Compound, Symmetry, System, Theory, Remark, Result
Tl₂HSI, P4mm, "S-site As (As_S), 1/6 substitution", r2SCAN meta-GGA, -, total magnetic moment per cell 1.002 μB; maximum site-projected spin moment 0.296 μB
PtCuSr₃O₆, C2/c, "Pt-site In (In_Pt), 1/4 substitution", r²SCAN+rVV10, not the ground state, total magnetic moment per cell 3 μB; maximum site-projected spin moment 0.585 μB
Cd₆Se₅Te, Pmm2, "neutral Cd vacancy (V_Cd) (site 4 of 4), 24-site supercell", TM, "doubtful: the moment doesn't fit the electron count, so bands are partly filled on this k-mesh", total magnetic moment per cell 0.707 μB; maximum site-projected spin moment 0.131 μB
Y₄Ba₃O₉, R3, "Ba-site La (La_Ba) (site 3 of 3), doped with 11.1% lanthanum", r2SCAN meta-GGA, -, total magnetic moment per cell 1 μB; maximum site-projected spin moment 0.071 μB
Ge₃N₄, I4₁/amd, "Ge-site Nb (Nb_Ge) (4-fold site), 1/12 substitution", GGA-PBEsol, doubtful, total magnetic moment per cell 0.319 μB; maximum site-projected spin moment 0.149 μB
NbAg₂LiSe₄, P4̄2m, "neutral Nb vacancy (V_Nb), 32-site supercell", DFT-LDA, doubtful, total magnetic moment per cell 0.087 μB; maximum site-projected spin moment 0.008 μB
eulytite (Bi₄Si₃O₁₂), -, "Si-site Mg (Mg_Si), 1/6 substitution", mTASK, -, total magnetic moment per cell 2.002 μB; maximum site-projected spin moment 0.148 μB
Rb₂AsOF₅, I4mm, "neutral Rb vacancy (V_Rb), 36-site supercell", r2SCAN meta-GGA, -, total magnetic moment per cell 1 μB; maximum site-projected spin moment 0.266 μB
ZrO2, P42/nmc, "Na substituting for Zr, 1 in 8", r2SCAN meta-GGA, -, total magnetic moment per cell 3 μB; maximum site-projected spin moment 0.294 μB
KCl₃, P1̄, "Cl-site Te (Te_Cl) (4-fold site), 1/24 substitution", r²SCAN+D3(BJ)-ATM, -, total magnetic moment per cell 1 μB; maximum site-projected spin moment 0.401 μB
Mn₂SCl₂, C2/m, "Mn-site Cr (Cr_Mn), 1/12 substitution", r²SCAN+rVV10, -, total magnetic moment per cell 1 μB; maximum site-projected spin moment 4.470 μB
Sn₄ZrS₇Se₃, P3m1, "Se-site I (I_Se) (site 1 of 3), 1/9 substitution", rVV10, "doubtful: the moment doesn't fit the electron count, so bands are partly filled on this k-mesh", total magnetic moment per cell 0.508 μB; maximum site-projected spin moment 0.045 μB
BiMnSe₂I, C2/m, "Bi-site Si (Si_Bi), doped with 25% silicon", r2SCAN meta-GGA, not the ground state, total magnetic moment per cell 19 μB; maximum site-projected spin moment 4.588 μB
chalcopyrite GaCuSe₂, I4̄2d, "Cu-site Hf (Hf_Cu), 1/8 substitution", GGA-PBEsol, "doubtful: the moment doesn't fit the electron count, so bands are partly filled on this k-mesh", total magnetic moment per cell 1.144 μB; maximum site-projected spin moment 0.283 μB
MgMn2Cl6, C2/m, "neutral Cl vacancy (next to 2 Mg and 1 Mn), 36-atom cell", rVV10, not the ground state, total magnetic moment per cell 39 μB; maximum site-projected spin moment 4.421 μB
YAgZrS4, Imma, "Bi substituting for S (next to 1 Ag, 2 Y and 1 Zr), 1 in 16", MS-B86bl, doubtful, total magnetic moment per cell 0.330 μB; maximum site-projected spin moment 0.102 μB
BiSeI, Pnma, "I-site Te (Te_I), 1/8 substitution", DFT-LDA, -, total magnetic moment per cell 1 μB; maximum site-projected spin moment 0.745 μB
α-Al2O3, R-3c, "Fe substituting for Al, 1 in 16", vdW-DF2, -, total magnetic moment per cell 5 μB; maximum site-projected spin moment 4.040 μB
TiZnSiO₅, Cc, "Zn-site In (In_Zn), 1/4 substitution", WC, -, total magnetic moment per cell 0.996 μB; maximum site-projected spin moment 0.642 μB
Mg₂SiO₄, P3̄m1, "Si-site Fe (Fe_Si), 1/6 substitution", r2SCAN meta-GGA, -, total magnetic moment per cell 4 μB; maximum site-projected spin moment 3.105 μB
CsC, P31m, "neutral Cs vacancy (V_Cs) (site 2 of 2), 36-site supercell", DFT-LDA, doubtful, total magnetic moment per cell 0.448 μB; maximum site-projected spin moment 0.018 μB
AsNbO₄, Pc, "O-site P (P_O) (site 3 of 4), 1/16 substitution", PBEsol+SOC, -, total magnetic moment per cell 1 μB; maximum site-projected spin moment 0.357 μB; magnitude of the largest atomic orbital magnetic moment 0.001 μB
ZrW2O8, Pmn21, "Ta substituting for Zr, 1 in 4", r2SCAN meta-GGA, "doubtful: the moment doesn't fit the electron count, so bands are partly filled on this k-mesh", total magnetic moment per cell 0.750 μB; maximum site-projected spin moment 0.191 μB
rutile TiO₂, P4₂/mnm, "Ti-site Ir (Ir_Ti), 1/8 substitution", Hartree-Fock, doubtful: the cell isn't fully relaxed, total magnetic moment per cell 1 μB; maximum site-projected spin moment 0.742 μB
Sr2VPO7, Cm, "La substituting for Sr, 1 in 6", optB88-vdW, -, total magnetic moment per cell 1 μB; maximum site-projected spin moment 0.474 μB
Al6C3N2, R-3m, "Mo substituting for Al (next to 3 C), 1 in 18", PBEsol+SOC, -, total magnetic moment per cell 0.956 μB; maximum site-projected spin moment 0.581 μB; magnitude of the largest atomic orbital magnetic moment 0.030 μB
MgCdSSe, Cm, "Cu substituting for Mg (next to 1 S and 3 Se), 1 in 8", DD-r²SCANH, doubtful, total magnetic moment per cell 1 μB
Ta₂O₅, Pmmn, "Ta-site Mn (Mn_Ta), doped with 25% manganese", GGA-PBEsol, -, total magnetic moment per cell 2 μB; maximum site-projected spin moment 1.526 μB
Ca₃SiO, Imma, "Ca-site Hf (Hf_Ca) (10-fold site), 1/18 substitution", HISS, doubtful, total magnetic moment per cell 0.250 μB; maximum site-projected spin moment 0.141 μB
SnS₂, R3̄m, "Sn-site B (B_Sn) (site 1 of 2), 1/12 substitution", rVV10, -, total magnetic moment per cell 1 μB; maximum site-projected spin moment 0.317 μB
GeSb2Te4, R3m, "Ti substituting for Ge, 1 in 7", r²SCAN+rVV10, -, total magnetic moment per cell 2 μB; maximum site-projected spin moment 1.437 μB
perovskite TaKO₃, -, "Ta-site Ag (Ag_Ta), 1/8 substitution", vdW-DF-C09, doubtful, total magnetic moment per cell 0.465 μB; maximum site-projected spin moment 0.183 μB